Task: estimate the r²SCAN result for CoFeNi₂Ru₃ (Amm2, No. 38) (remark: doubtful).
Answer: average distance d_avg from Ru to the 8 nearest atoms 2.577 Å